First-principles data

[r2SCAN meta-GGA] Cu2HgSnSTe2Se (Cm): frequency of the lowest Γ-point optical mode (negative values denote imaginary frequencies) = 31.14 1/cm
[SevenNet-l3i5 (machine-learned potential)] Hf2Zr2O (hafnium zirconium oxide) (P-3m1): frequency of the lowest Γ-point optical mode (negative values denote imaginary frequencies) = 56.93 1/cm
[HSE06 hybrid DFT] Sr2LaBiO6 (strontium lanthanum bismuth oxide) (R-3), on the lattice of Ca2LaBiO6: frequency of the lowest Γ-point optical mode (negative values denote imaginary frequencies) = 61.13 1/cm
[r2SCAN meta-GGA] Zn4OTe3 (P-43m), +1.5% biaxial strain in the (001) plane: frequency of the lowest Γ-point optical mode (negative values denote imaginary frequencies) = 62.50 1/cm
[r2SCAN meta-GGA] trigonal BaSi2: frequency of the lowest Γ-point optical mode (negative values denote imaginary frequencies) = 138.6 1/cm, phonon contribution to the basal-plane electrical resistivity at 300 K = 27.86 μΩ-cm, phonon contribution to the c-axis resistivity at 300 K = 48.41 μΩ-cm, total EPC strength λ = 0.343, electronic mean free path ℓ at 300 K = 9.232 nm
[DFT (PBEsol)] GaAl3P2Bi2 (R3m), -1.5% biaxial strain in the (0001) plane: frequency of the lowest Γ-point optical mode (negative values denote imaginary frequencies) = 23.56 1/cm
[HSE06 hybrid DFT] YLi5F8 (I-4m2): frequency of the lowest Γ-point optical mode (negative values denote imaginary frequencies) = 34.41 1/cm
[r2SCAN meta-GGA] Hf2SiN (P63/mmc): frequency of the lowest Γ-point optical mode (negative values denote imaginary frequencies) = 69.06 1/cm
[PET-MAD-S 1.6 (machine-learned potential)] Ga4AlN2As3 (R3m): frequency of the lowest Γ-point optical mode (negative values denote imaginary frequencies) = 49.00 1/cm
[HSE06 hybrid DFT] ScAlN2 (P4/nmm), at 1.5 GPa: frequency of the lowest Γ-point optical mode (negative values denote imaginary frequencies) = 127.1 1/cm
[PET-MAD-S 1.6 (machine-learned potential)] Zr-Cu-Al compound ZrCuAl2 (P4/mmm): frequency of the lowest Γ-point optical mode (negative values denote imaginary frequencies) = 105.9 1/cm
[r2SCAN meta-GGA] CdZnTe2 (Pmc21), +1.5% shear strain between [100] and [001]: frequency of the lowest Γ-point optical mode (negative values denote imaginary frequencies) = 31.28 1/cm, direction-averaged optical dielectric constant = 7.527, zero-frequency electronic refractive index (directional average) = 2.744
[HISS+SOC] RbHgInF6 (rubidium mercury indium fluoride) (P312): frequency of the lowest Γ-point optical mode (negative values denote imaginary frequencies) = 48.81 1/cm
[HSEsol] Al3B2P3As2 (R3m), +1.5% biaxial strain in the (0001) plane: frequency of the lowest Γ-point optical mode (negative values denote imaginary frequencies) = 69.08 1/cm
[HSE06 hybrid DFT] wurtzite CdTe (P63mc), +1.5% shear strain between [11-20] and [1-100]: frequency of the lowest Γ-point optical mode (negative values denote imaginary frequencies) = 30.18 1/cm
[r2SCAN meta-GGA] Ag2MgSiO4 (C2/m): frequency of the lowest Γ-point optical mode (negative values denote imaginary frequencies) = 86.23 1/cm, direction-averaged optical dielectric constant = 5.432, zero-frequency electronic refractive index (directional average) = 2.331